crystal & space group & system & functional & remark & isotropic HFCC of ²⁹Si [MHz] & anisotropic part b of the silicon-29 hyperfine interaction (where A∥ = a + 2b) [MHz] \\
\hline
diamond cubic Si & - & Sn–N defect pair (Sn$_\text{Si}$–N$_\text{i}$), charge 0, spin 1/2, about Cs symmetry, nucleus: Si with 1 N at 1.76 Å and 3 Si at 2.33 to 2.44 Å, 3.05 Å from the atom with the most spin & r2SCAN on HSE06 geometries & sensitive to the k-mesh; the isotropic part lacks core polarization & -46.0 & -0.54 \\
alpha-quartz SiO2 & P3221 & As on Si's site next to a vacancy of Si, charge 0, spin 1/2, about C1 symmetry, nucleus: Si with 4 O at 1.60 to 1.61 Å, 4.13 Å from the atom with the most spin & hybrid DFT (HSE06) & the isotropic part lacks core polarization & -0.61 & -0.25 \\
β-Si$_{3}$N$_{4}$ & P6$_{3}$/m, No. 176 & Si–vacancy defect pair (Si$_\text{N}$–V$_\text{N}$), charge -3, spin 1/2, on the N site with 3 Si at a mean 1.74 Å and the N site with 3 Si at a mean 1.74 Å, about C1 symmetry, nucleus: Si with 4 N at 1.71 to 1.75 Å, 3.23 Å from the atom with the most spin & r2SCAN on HSE06 geometries & the isotropic part lacks core polarization & -54.0 & -2.86 \\
Si$_{2}$N$_{2}$O & Cmc2$_{1}$, No. 36 & Fe-on-Si substitution (Fe$_\text{Si}$), charge 0, spin 2, about C1 symmetry, nucleus: Si with 1 O at 1.61 Å and 3 N at 1.72 to 1.73 Å, 3.01 Å from the atom with the most spin & PBEsol on HSE06 geometries & the isotropic part lacks core polarization & -7.46 & -0.86 \\